SrV<sub>2</sub>(P<sub>2</sub>O<sub>7</sub>)<sub>2</sub> (P-1, triclinic) by r2SCAN+U → single-axis rms displacement u<sub>rms</sub> (Sr, 0 K) 0.049 Å, single-axis rms displacement u<sub>rms</sub> (V, 0 K) 0.038 Å, single-axis rms displacement u<sub>rms</sub> (P, 0 K) 0.040 Å, single-axis rms displacement u<sub>rms</sub> (O, 0 K) 0.058 Å